DFT results

r²SCAN+U shifted to the HSE06 gap gives InCrSbO6 (P4_2nm) a refractive index at long wavelengths of 2.26, an electronic permittivity of 5.09, a refractive index at 589 nm of 2.55, a birefringence at long wavelengths of 0.013, a birefringence at 589 nm of 0.060 and an onset of direct absorption at 1 per μm of 2.20 eV.

r²SCAN+rVV10 shifted to the HSE06 gap predicts that SnF4 (P2_1/c) has a refractive index at long wavelengths of 1.50, an electronic permittivity of 2.25, a refractive index at 589 nm of 1.51, a birefringence at long wavelengths of 0.046, a birefringence at 589 nm of 0.049 and a Abbe number of 68.

r²SCAN+rVV10 shifted to the HSE06 gap predicts that Tl2BiP2S7 (C2/c) has a refractive index at long wavelengths of 2.62, an electronic permittivity of 6.85, a refractive index at 589 nm of 2.83, a birefringence at long wavelengths of 0.181, a birefringence at 589 nm of 0.240 and a Abbe number of 8.9.

r²SCAN+rVV10 shifted to the HSE06 gap predicts that Rb3Hg2Br7 (Cmmm) has a refractive index at long wavelengths of 2.04, an electronic permittivity of 4.18, a refractive index at 589 nm of 2.38, a birefringence at long wavelengths of 0.024, a birefringence at 589 nm of 0.090 and an onset of direct absorption at 1 per μm of 1.79 eV.

r²SCAN shifted to the HSE06 gap predicts that AgRuTeO6 (P-31c) has a refractive index at long wavelengths of 2.88, an electronic permittivity of 8.28, a refractive index at 589 nm of 2.36, a birefringence at long wavelengths of 0.279, a birefringence at 589 nm of 0.232 and an onset of direct absorption at 1 per μm of 1.08 eV.

r²SCAN shifted to the HSE06 gap + spin-orbit coupling gives NaH2I (Pmmn) a refractive index at long wavelengths of 1.65, an electronic permittivity of 2.73, a refractive index at 589 nm of 1.69, a birefringence at long wavelengths of 0.064, a birefringence at 589 nm of 0.070 and a Abbe number of 26.

r²SCAN shifted to the HSE06 gap + spin-orbit coupling predicts that PbCd3(CO3)4 (R32) has a refractive index at long wavelengths of 1.79, an electronic permittivity of 3.22, a refractive index at 589 nm of 1.82, a birefringence at long wavelengths of 0.187, a birefringence at 589 nm of 0.201 and a Abbe number of 38.

r²SCAN+rVV10 shifted to the HSE06 gap gives CaYCuTe2Se (Cmcm) a refractive index at long wavelengths of 2.91, an electronic permittivity of 8.48, a refractive index at 589 nm of 3.37, a birefringence at long wavelengths of 0.065, a birefringence at 589 nm of 0.204 and an onset of direct absorption at 1 per μm of 1.78 eV.

r²SCAN+rVV10 shifted to the HSE06 gap predicts that RbSnSeS2 (P-1) has a refractive index at long wavelengths of 2.33, an electronic permittivity of 5.43, a refractive index at 589 nm of 2.52, a birefringence at long wavelengths of 0.385, a birefringence at 589 nm of 0.543 and an onset of direct absorption at 1 per μm of 2.46 eV.

r²SCAN shifted to the HSE06 gap predicts that Ba2CaB6O12 (R-3) has a refractive index at long wavelengths of 1.65, an electronic permittivity of 2.71, a refractive index at 589 nm of 1.66, a birefringence at long wavelengths of 0.084, a birefringence at 589 nm of 0.087 and a Abbe number of 69.

r²SCAN shifted to the HSE06 gap predicts that CdReO4F (C2/m) has a refractive index at long wavelengths of 1.82, an electronic permittivity of 3.32, a refractive index at 589 nm of 1.86, a birefringence at long wavelengths of 0.030, a birefringence at 589 nm of 0.033 and a Abbe number of 31.

r²SCAN+rVV10 shifted to the HSE06 gap predicts that K2CaZn2Se4 (C2/m) has a refractive index at long wavelengths of 2.21, an electronic permittivity of 4.87, a refractive index at 589 nm of 2.32, a birefringence at long wavelengths of 0.050, a birefringence at 589 nm of 0.055 and a Abbe number of 13.

r²SCAN+rVV10 shifted to the HSE06 gap gives C15H16N4O4 (C2221) a refractive index at long wavelengths of 1.90, an electronic permittivity of 3.61, a refractive index at 589 nm of 2.03, a birefringence at long wavelengths of 0.109, a birefringence at 589 nm of 0.218 and a Abbe number of 7.3.

r²SCAN+rVV10 shifted to the HSE06 gap predicts that NaPb2InCl8 (P2/m) has a refractive index at long wavelengths of 1.91, an electronic permittivity of 3.66, a refractive index at 589 nm of 1.97, a birefringence at long wavelengths of 0.022, a birefringence at 589 nm of 0.024 and a Abbe number of 21.

r²SCAN+U shifted to the HSE06 gap gives KTi2F7 (P2/m) a refractive index at long wavelengths of 1.54, an electronic permittivity of 2.36, a refractive index at 589 nm of 1.55, a birefringence at long wavelengths of 0.044, a birefringence at 589 nm of 0.047 and a Abbe number of 39.

r²SCAN shifted to the HSE06 gap predicts that Cs3Y2(NH2)9 (R-3c) has a refractive index at long wavelengths of 1.71, an electronic permittivity of 2.91, a refractive index at 589 nm of 1.74, a birefringence at long wavelengths of 0.007, a birefringence at 589 nm of 0.007 and a Abbe number of 33.